Calculated properties

According to rev-vdW-DF2, Ir(CH2CHCHCH2)Cp adsorbed on Ir(211) has a shortest adsorbate-surface Ir-Ir bond length of 2.64 Å, a minimum bond length from adsorbed-species carbon to surface iridium of 2.13 Å, a length of the longest C-C bond within the adsorbed species of 1.52 Å and a longest iridium-carbon bond length in the adsorbate of 2.33 Å.
At the r2SCAN+rVV10 level, the reaction [C5H4N]* + Mo(CO)6 → [C5H4N]Mo(CO)5* + CO at a full inhibitor layer of pyridine (bound by pyridine → C5H4N* + ½ H2; 4.7 per nm²), less one molecule per cell, on clean (110) surface of tungsten (supercell area of 1.48 nm²) (remark: not checked against measurements; other bonds change too) shows an E(separated products) − E(separated reactants) of -1.41 eV.
According to transition-state theory on rev-vdW-DF2//r2SCAN+rVV10, MoCl5 adsorbed on a full inhibitor layer of butyl(dimethylamino)dimethylsilane (bound by SiMe2(nBu)(NMe2) → SiC8H20N* + ½ H2; 2.0 per nm²) on clean (110) surface of molybdenum (supercell area of 1.54 nm²) (remark: not checked against measurements; the adsorbed precursor is ionized, so this holds only at about one per cell; with estimated vibrations) has an Arrhenius activation energy of molecular desorption at 400 °C of 1.91 eV, a lg(k_des/s⁻¹), molecular desorption, T = 250 °C of -1.6, a lg(k_des/s⁻¹), molecular desorption, T = 400 °C of 2.5 and a lg(k_des/s⁻¹), molecular desorption, T = 550 °C of 5.1.
At the r2SCAN ΔSCF on r2SCAN+rVV10 geometries level, a C atom (in C12H13Ru; bonded to 2 C and Ru, and to Ru of the surface) of reacted (benzene)(1,3-cyclohexadiene)ruthenium (split into C12H13Ru (on Ru) and H (on Ru)) on pristine ruthenium (0001) substrate (θ = 0.99 nm⁻²) (remark: not checked against measurements; other products may be lower) shows a core-level C 1s binding-energy shift (relative to C bonded to H, 2 C and Ru in gaseous Ru(C6H6)(chd), 1.42, 1.43 and 2.13 Å from its heavy neighbours, after adding the adsorbate-free surface's work function) of -0.62 eV, an initial-state part of the C 1s shift (relative to C bonded to H, 2 C and Ru in gaseous Ru(C6H6)(chd), 1.42, 1.43 and 2.13 Å from its heavy neighbours, after adding the adsorbate-free surface's work function) of 2.01 eV and a final-state (screening) part of the C 1s shift (relative to C bonded to H, 2 C and Ru in gaseous Ru(C6H6)(chd), 1.42, 1.43 and 2.13 Å from its heavy neighbours, after adding the adsorbate-free surface's work function) of -2.63 eV.
According to r2SCAN+SOC, monoclinic intermetallic MoAl4 in No. 8 (r2SCAN-relaxed structure, c < a < b) has an average carrier speed at the Fermi level of 3.05 ×10⁵ m/s.
According to a collision-limit estimate on PBE0-D3(BJ), the gas-phase reaction TeMe(OtBu) → TeMe + OtBu (remark: not checked against measurements; spin-orbit coupling is treated only roughly) has a maximum possible log10 k∞ at 200 °C, k∞ in s⁻¹ of -4.1, a maximum possible log10 k∞ at 300 °C, k∞ in s⁻¹ of -0.1 and a maximum possible log10 k∞ at 400 °C, k∞ in s⁻¹ of 2.7.
According to r2SCAN-D4/SMD//B3LYP-D4, the aqueous cleavage of the Si-N bond of Si(NHSiH3)3-NH2 (a cluster model of silicon nitride) by water (helped by H2SO4) (3 further explicit waters, etchant at 1 mol/L, its parts already together, an alternative to the lowest path found, associative path) (remark: this method missed its lab check; ωB97M-V's Si-N barriers are far below those from measured etch rates) has an activation free energy at 25 °C (largest rise from the reactants or any earlier minimum) of 48.0 kJ/mol.
At the PBEsol on r2SCAN+rVV10 geometries level, a rutile TiO2 supercell (8 formula units) with 1 Si substituting for Ti ((101) film coherently strained to SnO2, space group P1, axes of the ideal rutile cell) (remark: not checked against measurements) shows a ⟨Z*aa⟩ of O of -2.44 e, a bb component of the Born effective charge tensor averaged over O sites of -2.42 e and a mean Z*cc(O) of -3.43 e.
According to r2SCAN+rVV10, a rutile (TiO2)_16 cell with Mg occupying 1 of the Ti sites and 1 of the interstitial sites (lowest-energy arrangement identified, zero stress, space group Cm (No. 8)) (remark: not checked against measurements; the rutile cell can't hold a distortion that may lower it) has an effective coordination number (ECoN) of Mg of 5.9 and a maximum atomic displacement of O relative to its ideal position of 0.21 Å.
At the PBE0-D3(BJ)/SMD//B3LYP-D4 with no outer waters and a literature proton hydration energy level, the aqueous-phase deprotonation reaction [Pt(NH3)(H2O)3]²⁺ → [Pt(NH3)(OH)(H2O)2]⁺ + H⁺ (remark: the same calculation in ωB97M-V/SMD missed its lab check; the method's mean absolute error on like measurements is 4.1 log units) shows an acid dissociation constant (pKa) at 25 °C of 0.2.
According to LAK on r2SCAN geometries, an O atom (neighbours Ga at 1.91 Å (which has 5 O), In at 2.06 Å (5 O), In at 2.12 Å (3 O); 3.34 Å from the defect) at an O vacancy holding one H (charge 0; as H on metal; the missing O was bonded to 2 In and 1 Zn; nearest metals In at 1.9 Å, In at 2.2 Å, Zn at 2.4 Å, Ga at 3.4 Å and Ga at 3.6 Å) in amorphous InGaZnO4 (remark: a learned potential made the glass; it may ionize in a larger cell; this form is never the stable one in HSE06) has a s-orbital spin population in the atom's PAW sphere of 0.009 electrons and an atomic p spin population (PAW sphere) of 0.043 electrons.
According to PBEsol on r2SCAN geometries, Ru substituted at the W position in non-crystalline Ni55W45 (average over sites) (remark: not checked against measurements; a learned potential made the glass; only 1 site gave a value) has an energy of substitution with Ru and W chemical potentials taken from the bulk elements of 0.12 eV.
At the r2SCAN+rVV10 level, Y,Sc-codoped polar orthorhombic (Pca2_1) Hf0.5Zr0.5O2 with Y on 6.25% and Sc on 6.25% of the cation sites and compensating vacancies on 3.12% of the O sites (fully relaxed, single Hf14Zr14Y2Sc2O62 SQS) (remark: the polar phase is strongly distorted) shows a volume per cation of 33.69 Å3 and a d_polar, anion average, referenced to fluorite sites of 0.166 Å.
At the DFT (LDA) level, Ni-doped polar orthorhombic ZrO2 (Pca2₁) with Ni on 3.12% of cation sites and charge-compensating vacancies on 1.56% of O sites (stress-free, single Zr31NiO63 special quasirandom structure, collective polarization reversal through the nonpolar tetragonal intermediate) (remark: the same calculation in r2SCAN+rVV10 missed its lab check; probably an upper bound; real films switch at far lower fields) shows a forward intrinsic coercive field (maximum-slope estimate from the switching path) of 10.6 MV/cm and an Ec,int from the path's maximum slope, backward direction of 14.3 MV/cm.
At the RPBE ΔSCF on r2SCAN+rVV10 geometries level, a surface Ti atom (bonded to 6 C; 2.2 Å below the surface's top heavy atom; one of 13 alike) of TiC(100) (clean surface) (remark: its lab check passed, but had no case like this; its calibration, in a metal, may not carry over) shows a Ti 2p3/2 binding energy (referenced to the Fermi level, calibrated to one measured line) of 454.34 eV.
At the LDA on r2SCAN+rVV10 geometries level, a metal-ferroelectric-metal stack of (001)-oriented P4mm PbTiO3 and Pd(001) electrodes at zero bias (16 cation planes thick, ending in TiO2 below and PbO above, fcc Pd strained to fit the film, abrupt single-domain model, polarized away from the top interface) (remark: not checked against measurements; carriers spilled into the film in r2SCAN+rVV10, so barriers and fields reflect a pinned band edge, not the interface) shows a normal component of the electric field within the film (negative if directed against the polarisation) of -4.4 MV/cm.
At the scalar-relativistic Hartree-Fock level, a neutral P atom interacting with a neutral Pb atom in vacuum (pair energy minus the sum of the isolated-atom energies, lowest state found) (remark: not checked against measurements) shows an interaction potential at an internuclear distance of 0.7 Å of 620.3 eV, an interaction potential at an internuclear distance of 0.8 Å of 379.5 eV and an interaction potential at an internuclear distance of 0.9 Å of 235.5 eV.
According to transition-state theory on CCSD(T)//PBE0-D3(BJ), the gas-phase reaction Si(NMe2)3(NEt2) → SiH(NMe2)3 + EtN=CHMe (remark: not checked against measurements) has a log10[k∞(200 °C)/s⁻¹] of -22.0, a log10[k∞(300 °C)/s⁻¹] of -15.9 and a log10[k∞(400 °C)/s⁻¹] of -11.6.
According to HSE06 (relaxed in HSE06), interstitial O in amorphous In-Ga-Zn oxide (In:Ga:Zn = 1:4:1) (mean over sites, Fermi level at the conduction band minimum, against ½O2) (remark: a learned potential made the glass; not checked against measurements, and a related check on crystals missed) has a defect formation energy, q = 0 of 0.90 eV, a defect formation energy, q = -1 of -0.02 eV and a defect formation energy, q = -2 of -1.75 eV.
According to ωB97M-V//r2SCAN+rVV10, TiCl4 adsorbed on a full inhibitor layer of acetic acid (bound by AcOH + OH* → C2H3O2* + H2O; 3.4 per nm²) on amorphous SiO2 with 4.1 OH per nm² (1.45 nm² cell) (remark: not checked against measurements; one patch of a glass that a learned potential made; the slab has a lower form) has an adsorption energy for molecular (undissociated) adsorption, negative if favourable of -0.87 eV.
According to BEEF-vdW on rescaled rev-vdW-DF2 geometries, Si-terminated tetragonal MoSi2(112) with Cl substituted for one first-layer Si atom (Cl does not stay on-site when relaxed) (remark: the same calculation in rev-vdW-DF2 missed its lab check on pure metals) has a Cl_Si defect formation energy with chemical potentials fixed by gas-phase HCl minus ½ H2 for Cl and the elemental solid for Si of -0.14 eV and a ΔE_seg (this site minus the equivalent site at 4.4 Å depth) of -4.17 eV.
According to ωB97M-V//ωB97X-D3(BJ), the gas-phase dissociation AlH(NH2)2⁺ → AlH(NH2) + NH2⁺ (remark: not checked against measurements) has a dissociation energy at 0 K of 6.60 eV.
At the r2SCAN+rVV10 level, vacancy-compensated Sr-doped Hf0.25Zr0.75O2 (monoclinic, P21/c) with 3.12% Sr on cation sites and 1.56% vacancies on O sites (fully relaxed, single Zr24Hf7SrO63 SQS) shows a β angle of 99.0 deg and a volume per cation of 35.09 Å3.
According to r2SCAN + T-matrix and Boltzmann transport, Be on Si's site in 3C-SiC in F-43m (charge -2, no free-carrier scattering, 1e20 defects/cm³) (remark: this method missed its lab check on dopants that give free carriers; the defect's scattering is probably a little low; the change in the bonds probably reaches beyond the atoms calculated) has an average defect scattering rate of 2 THz phonons from the force-constant difference alone of 0.024 ns⁻¹, an average defect scattering rate of 3 THz phonons from the force-constant difference alone of 0.14 ns⁻¹, an average defect scattering rate of 4 THz phonons from the force-constant difference alone of 0.56 ns⁻¹, an average defect scattering rate of 6 THz phonons from the force-constant difference alone of 5.7 ns⁻¹, an average defect scattering rate of 8 THz phonons from the force-constant difference alone of 63 ns⁻¹ and an average defect scattering rate of 12 THz phonons from the force-constant difference alone of 85 ns⁻¹.
According to r2SCAN + Landauer transport, the Σ17 (410)[001] symmetric tilt grain boundary in CsCl-type RhAl (remark: this method missed its lab check on pure metals' clean boundaries) has a resistance–area product (RA) of 1.85 fΩ m², a mean electron reflectivity of 45.9 % and an areal Landauer conductance of 0.2483 ×10¹⁵ S/m².
According to DFT (r2SCAN), a Zn atom (neighbours O at 1.89, 1.92, 2.00 and 2.01 Å; nearest metal In at 2.93 Å) in non-crystalline In-Zn oxide of metal composition In:Zn = 5:1 (quenched sample no. 2, free of defects) (remark: not checked against measurements; a learned potential made the glass) has a Zn 1s binding energy shift without final-state effects, relative to the Zn average in the defect-free film of 0.02 eV.
At the a collision-limit estimate on CCSD(T)//PBE0-D3(BJ) level, the gas-phase reaction ScI → Sc + I (remark: not checked against measurements; a ground state's spin is unsure; the program warned about an electronic state) shows a maximum possible log10 k∞ at 200 °C, k∞ in s⁻¹ of -16.5, a maximum possible log10 k∞ at 300 °C, k∞ in s⁻¹ of -11.0 and a maximum possible log10 k∞ at 400 °C, k∞ in s⁻¹ of -7.1.
At the r2SCAN+rVV10 level, one Sn atom on suspended single-layer 1H-WS2 with one O substituting for S on the upper side (adsorbed from above) shows a q_Bader(Sn) of 0.42 e, a local magnetic moment on the Sn atom from Hirshfeld partitioning of 1.25 μB, a total magnetisation of 2 μB and a minimum Sn–O distance of 2.29 Å.
At the r2SCAN+rVV10 level, RuAl (110) surface, bare before adsorption, with 12.0 × 10¹⁴ N atoms/cm² adsorbed (cell area 1.00 nm²) (remark: a rebuilt layer, which a real surface needn't reach; from a provisional projection; r2SCAN+rVV10's magnetism here may be an artefact) shows a mean N-Al ICOHP (added N bonded to 3 Al and 1 Ru, with at least one of those over 0.6 Å above it) of -5.67 eV, a mean N-Al bond order ICOBI (added N bonded to 3 Al and 1 Ru, with at least one of those over 0.6 Å above it) of 0.60, a mean N-Ru ICOHP (added N bonded to 3 Al and 1 Ru, with at least one of those over 0.6 Å above it) of -3.88 eV and a mean N-Ru bond order ICOBI (added N bonded to 3 Al and 1 Ru, with at least one of those over 0.6 Å above it) of 0.56.
According to r2SCAN+rVV10, the reaction Y* + 3 F* + NH3(g) → Y vacancy + YF3(NH3)(g) at a top Y atom (originally bonded to 8 F) on YF3(010) (1.66 nm² cell) (remark: not checked against measurements) has an overall reaction energy per atom removed of 5.20 eV.
According to DFT (r2SCAN), B incorporated on the Si sublattice where Si-terminated CoSi2(111) meets Ta-terminated WC-type TaN(0001) in a coincidence lattice (one solute per 0.86 nm² of interface, lattice-matched at 7:12 surface cells with a 10.9° twist, mismatch strain of -2.2% and -2.2% taken up by TaN) (remark: not checked against measurements; an idealized interface, with no sites tried inside the TaN) has a minimum segregation energy over all sites, relative to a substitutional site in bulk CoSi2 (negative if bound) of -1.76 eV.
At the DD-PBE0 level, H interstitial in amorphous In-Zn-O (In:Zn = 1:3) (153-atom supercell, sample 4, EF at the CBM, referenced to ½H2) (remark: a learned potential made the glass; the activation energy is too high, to judge by measurements; the highest saddle's energy is only estimated) shows an E_f + Em (lowest formation energy, long-range migration barrier), q = +1 of 0.52 eV.